Calculated properties

- pre-reaction complex of the gas-phase protonolysis Ti(CH3CH(CH3)O)4 + HCOOH → Ti(CH3CH(CH3)O)3(HCOO) + CH3CH(CH3)OH, multiplicity = 1: PBE0-D3(BJ)//ωB97X-D3(BJ) (remark: not checked against measurements) H − H(separated reactants) at 298 K -63.4 kJ/mol
- reactant-side complex (gas-phase protolysis, W(OH)3Br2 + H2O → W(OH)4Br + HBr), in the doublet electronic state: r2SCAN-D4//ωB97X-D3(BJ) (remark: not checked against measurements; strong spin-orbit coupling is left out) H − H(separated reactants) at 298 K -64.2 kJ/mol
- reactant complex of the gas-phase oxidative addition IrCp + CH3CH2I → Ir(C2H5)CpI, triplet electronic state: r2SCAN-D4//ωB97X-D3(BJ) (remark: not checked against measurements; strong spin-orbit coupling is left out) H − H(separated reactants) at 298 K -155.6 kJ/mol
- the product complex of the gas-phase ligand exchange Rh(C2H4)2(acac) + Si2H6 → RhH(C2H4)2 + CH3C(O)CHC(CH3)OSiH2SiH3, singlet; acac: acetylacetonate: PBE0-D3(BJ)//ωB97X-D3(BJ) (remark: not checked against measurements) H − H(separated reactants) at 298 K -92.7 kJ/mol
- reactant complex of the gas-phase addition Mo((CH3)3CN)2(N(CH3)2)2 + CH3OH → Mo((CH3)3CNH)((CH3)3CN)(N(CH3)2)2(CH3O), multiplicity = 1: PW6B95-D3(BJ)//ωB97X-D3(BJ) (remark: not checked against measurements) H − H(separated reactants) at 298 K -25.4 kJ/mol
- reactant complex of the gas-phase ligand exchange Ni(tmeda)Cl2 + SiH2I2 → Ni(tmeda)ClI + SiH2ClI, triplet; tmeda: tetramethylethylenediamine: r2SCAN-D4//ωB97X-D3(BJ) (ωB97X-V for some structures) (remark: not checked against measurements) H − H(separated reactants) at 298 K -26.9 kJ/mol
- product complex of the gas-phase oxygen transfer Ir(CH2CHCH2)(CO)2 + N2O → IrO(CH2CHCH2)(CO)2 + N2, multiplicity = 1: PBE0-D3(BJ)//ωB97X-D3(BJ) (remark: not checked against measurements; spin-contaminated) H − H(separated reactants) at 298 K 92.8 kJ/mol
- reactant complex of the gas-phase oxidative addition Rh(EtCp)(CO) + CH3OH → RhH(CH3O)(EtCp)(CO), multiplicity = 1: PW6B95-D3(BJ)//ωB97X-D3(BJ) (remark: not checked against measurements) H − H(separated reactants) at 298 K -73.6 kJ/mol
- reactant complex (RC) for the ligand-exchange reaction Ti(CH3)Cl3 + AlH(CH3)2 → TiH(CH3)Cl2 + Al(CH3)2Cl in the gas phase, multiplicity = 1: r2SCAN-D4//ωB97X-D3(BJ) (remark: not checked against measurements) H − H(separated reactants) at 298 K -56.7 kJ/mol
- product complex of the gas-phase protolysis Rh(CH2CHCHCH2)Cp + HI → Rh(CH2CHCHCH2)I + CpH, multiplicity = 1: r2SCAN-D4//ωB97X-D3(BJ) (remark: not checked against measurements) H − H(separated reactants) at 298 K -56.5 kJ/mol
- the product complex of the gas-phase silylation MoCp2Cl2 + SiH4 → Mo(SiH3)CpCl2 + CpH, singlet: r2SCAN-D4//ωB97X-D3(BJ) (remark: not checked against measurements) H − H(separated reactants) at 298 K 42.4 kJ/mol
- reactant complex (RC) for the ligand-exchange reaction WHCl4 + BH3 → WH2Cl3 + BH2Cl in the gas phase, in the doublet electronic state: r2SCAN-D4//ωB97X-D3(BJ) (ωB97X-V for some structures) (remark: not checked against measurements; strong spin-orbit coupling is left out) H − H(separated reactants) at 298 K -124.2 kJ/mol
- reactant complex of the gas-phase oxidative addition CuCp + SiH2Cl2 → Cu(SiH2Cl)CpCl, multiplicity = 1: PBE0-D3(BJ)//ωB97X-D3(BJ) (remark: not checked against measurements) H − H(separated reactants) at 298 K -103.5 kJ/mol
- reactant complex of the gas-phase abstraction Ru(MeCp)2 + O → Ru(cyclo[C(CH2)CHCHCHCH])(MeCp) + OH, triplet electronic state: r2SCAN-D4//ωB97X-D3(BJ) (remark: not checked against measurements) H − H(separated reactants) at 298 K -72.8 kJ/mol
- the reactant complex of the gas-phase protolysis Sc(Me-amd)Cp2 + CH3OH → Sc(CH3O)Cp2 + HMe-amd, singlet; HMe-amd: N,N'-dimethylacetamidine, Me-amd: N,N'-dimethylacetamidinate: PBE0-D3(BJ)//ωB97X-D3(BJ) (remark: not checked against measurements) H − H(separated reactants) at 298 K -25.4 kJ/mol
- the reactant complex of the gas-phase protolysis Ti(NH2)Br3 + NH3 → Ti(NH2)2Br2 + HBr, singlet: PBE0-D3(BJ)//ωB97X-D3(BJ) (remark: not checked against measurements) H − H(separated reactants) at 298 K -67.2 kJ/mol
- reactant complex of the gas-phase protolysis Co(Me-amd)2 + HCl → Co(Me-amd)Cl + HMe-amd, quartet; HMe-amd: N,N'-dimethylacetamidine, Me-amd: N,N'-dimethylacetamidinate: PBE0-D3(BJ)//ωB97X-D3(BJ) (remark: not checked against measurements) H − H(separated reactants) at 298 K -43.3 kJ/mol
- post-reaction complex of the ligand exchange ReF6 + AlCl3 → ReClF5 + AlCl2F in the gas phase, in the doublet electronic state: PBE0-D3(BJ)//ωB97X-D3(BJ) (remark: not checked against measurements; strong spin-orbit coupling is left out) H − H(separated reactants) at 298 K -72.4 kJ/mol
- reactant complex (RC) for the ligand-exchange reaction HfHI3 + AlH3 → HfH2I2 + AlH2I in the gas phase, multiplicity = 1: ωB97M-V//ωB97X-D3(BJ) (remark: not checked against measurements) H − H(separated reactants) at 298 K -160.9 kJ/mol
- the reactant complex of the gas-phase reaction CoCp2 + Si(OH)3(Si(OH)3) → Co(Si(OH)3)Cp + Si(OH)3(cyclo[CHCHCHCHCH]), doublet; second reactant: a molecular model of an oxygen vacancy, which is an Si-Si bond; surface modeled: silica: r2SCAN-D4//ωB97X-D3(BJ) (remark: not checked against measurements) H − H(separated reactants) at 298 K -28.7 kJ/mol
- post-reaction complex of the ligand exchange HfF4 + GeH4 → HfHF3 + GeH3F in the gas phase, multiplicity = 1: r2SCAN-D4//ωB97X-D3(BJ) (remark: not checked against measurements) H − H(separated reactants) at 298 K 105.3 kJ/mol
- reactant complex of the gas-phase ligand exchange Nb(N(CH3)2)5 + AlH(CH3)2 → NbH(N(CH3)2)4 + Al(N(CH3)2)(CH3)2, multiplicity = 1: PW6B95-D3(BJ)//ωB97X-D3(BJ) (remark: not checked against measurements) H − H(separated reactants) at 298 K -95.6 kJ/mol
- intermediate in the gas-phase exchange of ligands between Ti(CH3)2Cl2 and Al(CH3)3 to give Ti(CH3)3Cl and Al(CH3)2Cl, singlet state, old and new bonds both present: ωB97M-V//ωB97X-D3(BJ) (remark: not checked against measurements) H − H(separated reactants) at 298 K -30.7 kJ/mol
- an intermediate of the gas-phase ligand exchange HfCl4 + BBr3 → HfBrCl3 + BBr2Cl, singlet, with both the old and the new bonds: r2SCAN-D4//ωB97X-D3(BJ) (remark: not checked against measurements) H − H(separated reactants) at 298 K -10.1 kJ/mol